First-principles data

compound & symmetry & case & experiment & theory & remark & result \\
\hline
Hf2TaSe4Te2 & P3m1 & - & - & rVV10 & - & density of states within about 0.2 eV of the Fermi level 0.400 states/eV per atom \\
MoNi & P2$_{1}$/m & - & - & PET-OMat-S (machine-learned potential) & - & volume 13.1 Å³ per atom \\
LiAgSe & Pmn21 & - & - & r2SCAN & - & volume 20.1 Å³ per atom \\
CdPbGeO4 & Pmc21 & +1.6% biaxial strain in the (100) plane, other dimensions held & - & PBEsol & without LO-TO splitting & highest zone-center phonon frequency 488 cm⁻¹ \\
ordered K$_{0.5}$Na$_{1.5}$Te & P$\bar{4}$m2 & in the unit cell of KNa$_{3}$Se$_{2}$ & - & PBEsol & - & computed band gap 2.50 eV \\
WSn2 & I4/mcm & - & - & PBEsol & doubtful & Drude plasma energy (along c) 3.101 eV; resistivity times mean free path, ρλ (along c) 23.80 10⁻¹⁶ Ω m² \\
V$_{5}$Ir & Cmmm & - & - & HSE06 & - & computed band gap 0.00 eV \\
MnAl & Pm$\bar{3}$m & (110) in-plane biaxial strain of -0.8% & - & LDA & doubtful & energy relative to the unstrained cell 1.653 meV/atom \\
Ti$_{8}$CN & Fm$\bar{3}$m & - & - & HSE06 & - & density of states within about 0.2 eV of the Fermi level 0.961 states/eV per atom \\
AuCuSi & F$\bar{4}$3m & - & - & HSE06 & doubtful: it includes the strain energy of another functional's geometry & formation energy 0.06 eV per atom \\
FeMn3B2 & Fmm2 & - & - & r²SCAN-L & - & density of states within about 0.2 eV of the Fermi level 1.005 states/eV per atom \\
corundum-type In$_{2}$O$_{3}$ & R$\bar{3}$c & (11$\bar{2}$0) in-plane biaxial strain of -1.5% & - & r2SCAN & - & strain normal to the (11-20) plane 1.381 % \\
Cs$_{2}$PbI$_{4}$ & C2/m & - & - & PBEsol & - & volume 46.1 Å³ per atom \\
FrK$_{2}$F$_{3}$ & P$\bar{3}$m1 & +2.4% strain applied along the [0001] axis & - & HSE06 & - & computed smallest direct gap 7.109 eV; energy relative to the unstrained cell 1.282 meV/atom; uniaxial stress, positive in tension 0.777 GPa \\
Sc$_{3}$Zn$_{2}$Al & P$\bar{3}$m1 & - & - & PET-MAD-S 1.6 (machine-learned potential) & - & formation energy -0.47 eV per atom \\
ordered Si$_{0.25}$Ge$_{0.75}$O$_{2}$ & P$\bar{4}$ & - & - & r²SCAN+D3(BJ) & - & computed smallest direct gap 4.992 eV \\
Ti$_{4}$MoS$_{5}$Se$_{5}$ & P3m1 & - & - & optB88-vdW & - & density of states within about 0.4 eV of the Fermi level 0.408 states/eV per atom \\
NbN & I4$_{1}$md & (001) in-plane biaxial strain of -2.4% & - & CHGNet 0.3.0+D3(BJ) (machine-learned potential) & - & energy relative to the unstrained cell 20.71 meV/atom; mean in-plane stress, positive in tension -12.45 GPa \\
Al3Ga2PAs4 & Imm2 & at 0.5 GPa & - & r2SCAN & - & lowest optical phonon at the zone centre (negative if imaginary) 70.97 cm⁻¹ \\
Ti$_{4}$AuSiN$_{2}$ & P$\bar{6}$m2 & - & - & LDA & - & volume 12.2 Å³ per atom \\
BiGaO$_{2}$S & P4mm & - & - & HSE06+BSE & - & refractive index at 589 nm with excitons 2.837 \\
CdSe & Fm$\bar{3}$m & (001) in-plane biaxial strain of -1% & unstrained CdSe (phase not stated): band gap 1.74 eV (bulk, direct) & HSE06 & doubtful & computed band gap 0.47 eV \\
Hg5S2Se3 & I-4m2 & - & - & r2SCAN & without LO-TO splitting & highest zone-center phonon frequency 240 cm⁻¹ \\
ordered Mg$_{0.75}$Hg$_{0.25}$S & Cmmm & under +5.4% shear between [100] and [010] & - & vdW-DF3-opt1 & - & energy relative to the unstrained cell 7.075 meV/atom; shear stress 2.270 GPa \\